C$_3$H$_9$N$_3$O$_3$ (space group #2) by HSE06 => theoretical band gap 5.6 eV
ZnBeTe2 (space group P-4m2) by r²SCAN shifted to the HSE06 gap with spin–orbit coupling => long-wavelength refractive index 2.68, ε$_{inf}$ 7.20, refractive index at 589 nm 2.89, Δn (long-wavelength limit) 0.019, optical birefringence at 589 nm 0.017, threshold energy for direct absorption of 1 per micrometer 2.88 eV
Ag$_2$PtBr$_5$ (space group #63) by r²SCAN+rVV10 => mean Bader atomic volume of silver 20.2 Å³, mean Bader atomic volume of platinum 17.4 Å³, mean Bader atomic volume of bromine 31.4 Å³
U$_2$Ni$_{21}$B$_6$ (space group #225) by r2SCAN => ΔH$_f$ -0.3 eV per atom